Computed values

Within HSE06, Cd5ZnSSe5 (space group R3) (+1% biaxial strain in the (0001) plane, other dimensions held) is found to have a wavenumber of the lowest-lying optical phonon at the Brillouin zone centre (negative if imaginary) of 41.18 1/cm. Within PBEsol, SnSrNa2Cl6 (space group R3) is found to have a harmonic mean of the directional hole effective masses of 3.806 m0, a G_VRH of 7.72 GPa, a VRH Young's modulus of 20.77 GPa, a C11 of 34.06 GPa and a C12 of 20.20 GPa. Within LAK, VMo2WC4 (space group Pmm2) is found to have an average DOS within approximately ±0.2 eV of the Fermi level of 0.423 states/eV per atom. Within r2SCAN, Au3PdHf2 (space group P4mm) is found to have a unit-cell parameter a of 3.523 Å, a c-axis lattice parameter of 8.667 Å, a crystal density of 16.28 g/cm3 and a mean NN distance of 2.847 Å. Within RS-DDH, ZrGeO4 (space group Cmmm) is found to have a calculated smallest direct gap of 3.398 eV. ordered In0.5Al0.25Ga0.25S (space group I-42m) was studied in SevenNet-l3i5 (machine-learned potential) (remark: without LO-TO splitting), where its highest-frequency Γ mode without LO–TO splitting equals 442 1/cm. Mg2Hg2SSe3 (space group P3m1) (-2% biaxial strain in the (10-10) plane) was studied in HSE06, where its wavenumber of the lowest-lying optical phonon at the Brillouin zone centre (negative if imaginary) equals 20.42 1/cm. ordered Mo0.5W0.5O2 (space group P4/mmm) was studied in HSE06, where its volume equals 9.9 Å3/atom.